Calculated properties

Crystal  Space group  Method  Result
tetragonal Ti$_5$SiSb$_2$  I4/mcm  DFT-r2SCAN  Ti 3d electron count per atom (filled states) 3.1; occupied Ti 3d band center relative to the Fermi level -1.60 eV; Si 3p electron count per atom (filled states) 3.1; occupied Si 3p band center relative to the Fermi level -3.67 eV; Sb 5s electron count per atom (filled states) 1.5; occupied Sb 5s band center relative to the Fermi level -10.51 eV
tetragonal LaRh$_2$As$_2$  I4/mmm  DFT-r2SCAN  As 4s electron count per atom (filled states) 1.5; occupied As 4s band center relative to the Fermi level -12.00 eV; As 4p electron count per atom (filled states) 3.4; occupied As 4p band center relative to the Fermi level -4.40 eV